First-principles data

- MoO2Cl2 adsorbed on Mo(110), with half a layer of O in threefold hollows (2×1), coverage 0.89 per nm², intact: rev-vdW-DF2 (remark: partly dissociated, with a bond stretched by over 18%) minimum Mo_ads–Mo_surf bond length 2.65 Å